Calculated properties

one-shot HSE06 on r2SCAN+rVV10 orbitals and geometries run on a free-standing (010) film of 2 cation layers cut from polar orthorhombic (Pca21) Hf0.5Zr0.5O2, polar axis c, Hf and Zr in alternate planes, bare (remark: not checked against measurements; the film left that phase as it relaxed, and what it became depends on the search; the k-mesh can miss a band edge) finished: E_vac − E_VBM averaged over both surfaces = 8.43 eV, electron affinity averaged over both surfaces = 3.28 eV, theoretical electronic band gap (counting any surface states) = 5.2 eV
r2SCAN+rVV10 run on m-phase Hf0.5Zr0.5O2 (P21/c) containing lanthanum at 6.25% and phosphorus at 6.25% of all cations, cell and ions relaxed to zero stress, single Hf14Zr14La2P2O64 SQS cell (remark: not checked against measurements) finished: shortest axis of the pseudocubic unit cell = 5.184 angstrom, b_pc (a_pc ≤ b_pc ≤ c_pc) = 5.187 angstrom, longest pseudocubic lattice constant = 5.377 angstrom
ωB97M-V//r2SCAN+rVV10 run on Si0.5Ge0.5(100)-(2×1) slab with one H adsorbed on each atom of the surface dimers, reaction Ge-H* + PH3 → Ge-PH2* + H2, 1.22 nm² periodic slab model (remark: not checked against measurements; one random arrangement of the alloy) finished: ΔE, separated reactants → adsorbed products = -0.29 eV, ΔE_r for non-interacting reactants going to non-interacting products = -0.24 eV, desorption energy of the gaseous by-product = 0.05 eV
DFT (PBEsol) run on silver (Ag), vacancy (remark: this method missed its lab check) finished: diagonal component of the isotropic elastic dipole tensor, P_11 = P_22 = P_33 (positive for lattice expansion) = -3.9 eV
detailed balance with unit sticking on optB88-vdW//rev-vdW-DF2 run on Ir(EtCp)(cod) adsorbed on Si-terminated IrSi(011) (axes b < a < c), cod: 1,5-cyclooctadiene (remark: the same calculation in rev-vdW-DF2 missed its lab check on binding energies) finished: log10 of the rate constant for desorption in s⁻¹ at 200 °C = 3.4, log10 of the rate constant for desorption in s⁻¹ at 300 °C = 6.0, log10 of the rate constant for desorption in s⁻¹ at 400 °C = 7.8
harmonic transition-state theory on rev-vdW-DF2 run on step with initial state cyclo[C(CC)CCC(CH3)(O)CHCH]* and final state CH3C(O)CHCHC(CC)CC* on Ru (10-11) (remark: this method missed its lab check on barriers) finished: decadic logarithm of the forward rate coefficient in s⁻¹ at 200 °C = 4.8, decadic logarithm of the forward rate coefficient in s⁻¹ at 300 °C = 6.3, decadic logarithm of the forward rate coefficient in s⁻¹ at 400 °C = 7.4, log10 of the reverse rate coefficient in s⁻¹ at 300 °C = 2.3
ωB97M-V//ωB97X-D3(BJ) run on dissociative electron capture by gaseous NbO(NH2)2 to form the NbO(NH2)⁻ anion and neutral NH2 (remark: not checked against measurements; a ground state's spin is unsure) finished: thermodynamic threshold (T = 0 K) = 3.55 eV
rev-vdW-DF2//r2SCAN+rVV10 run on Si(100)-(2×1), with one Cl on each dimer atom, etch step (*Ge)(*Si)(*SiCl)SiCl → the surface without it + SiCl2(g) (SiCl2 leaving, with its neighbour's Cl; Ge in place of one of the site's Si neighbours), 1.18 nm² cell (remark: r2SCAN+rVV10 missed its lab check on desorption; for the first to leave a perfect terrace) finished: overall reaction energy to the desorbed products = 4.63 eV, product desorption energy = 0.54 eV